First-principles data

Crystal	Symmetry	Functional	Remark	Result
monoclinic Tl2V3Br8	No. 12	r²SCAN+U+rVV10	-	ΔH_f -1.1 eV per atom
Sc4Co2CuZn	R-3m	r²SCAN	metallic, and in good metals electrons carry most of the heat	ratio of bulk to shear moduli (K/G) 1.84; longitudinal sound velocity 5.42 km/s; transverse sound velocity 3.04 km/s; mean sound speed 3.39 km/s; Θ_D 395 K; κ_min 0.98 W/mK